DFT results

(Ba, Ta) co-doped monoclinic Hf₀.₅Zr₀.₅O₂ (P21/c) with 3.12% Ba and 6.25% Ta on the cation sites (fully relaxed Zr₁₅Hf₁₄Ta₂BaO₆₄ supercell, one special quasi-random structure) was studied in r2SCAN+rVV10, where its monoclinic angle β equals 98.8 ° and its cell volume per cation equals 34.86 Å3.

(Ba, W) co-doped monoclinic HfO₂ (P21/c) with 3.12% Ba and 3.12% W on the cation sites (fully relaxed Hf₃₀BaWO₆₄ supercell, one special quasi-random structure) was studied in r2SCAN+rVV10, where its monoclinic angle β equals 98.8 ° and its cell volume per cation equals 34.52 Å3.